Calculated properties

Q: What does r2SCAN give for Au$_{2}$PdMn$_{6}$ in I4/mmm?
A: The highest magnetic moment on any atom is 4.00 μB, the saturation magnetisation μ_0M_s is 0.00 T, the magnitude of the spin polarization at the Fermi level is 0.0 % and the E(lowest non-FM order) − E(FM) is -351 meV per magnetic atom.

Task: estimate the r2SCAN result for Ru$_{4}$B$_{5}$P in P-6m2.
Answer: mean atomic volume 10.0 A^3/atom

Q: What does HSEsol give for HgCu$_{2}$SI$_{2}$ in Cmc2$_{1}$?
A: The total magnetic moment per atom is 0.00 μB per atom.

Task: estimate the PBE result for 2H-CuFeO2 in P63/mmc.
Answer: formation enthalpy -0.90 eV/atom
Experiment gives CuFeO2 (hexagonal) a formation enthalpy of -513 kJ/mol, or -1.329 eV/atom (298 K).

Task: estimate the HSEsol result for Pt$_{2}$HgCs$_{2}$Se$_{4}$ in Fmmm.
Answer: mean atomic volume 30.7 A^3/atom

Task: estimate the r2SCAN result for PtTl$_{2}$F$_{6}$ in P-3m1.
Answer: total magnetic moment per atom 0.00 μB per atom

Q: What does r2SCAN give for SnPtCe in P6$_{3}$mc?
A: The density ρ is 10.55 g cm⁻³, the energy above the lowest-energy combination of other phases is 69 meV per atom, the cohesive energy (E$_{coh}$) is 5.35 eV/atom and the density of states at the Fermi energy is 1.25 per eV per atom.

Q: What does r2SCAN give for ZrTe in P6$_{3}$/mmc?
A: The bulk elastic modulus is 100 GPa.

Q: What does r2SCAN give for NiRhO3 in R3c?
A: The total magnetic moment per atom is 0.20 μB per atom.

Task: estimate the r2SCAN result for ScTi3S6 in Cmc21 (remark: the magnetic order is undecided).
Answer: highest magnetic moment on any atom 0.62 μB, saturation magnetisation μ_0M_s 0.00 T and E(lowest non-FM order) − E(FM) -2 meV per magnetic atom

Task: estimate the r2SCAN+rVV10 result for Mg$_{3}$Sr$_{3}$P$_{4}$ in Cmc2$_{1}$.
Answer: formation enthalpy -1.16 eV/atom

Task: estimate the r2SCAN+rVV10 result for Fe$_{2}$BaSb$_{2}$ in I4/mmm.
Answer: highest magnetic moment on any atom 3.02 μB, saturation magnetisation μ_0M_s 0.00 T, magnitude of the spin polarization at the Fermi level 0.0 % and E(lowest non-FM order) − E(FM) -216.9 meV per magnetic atom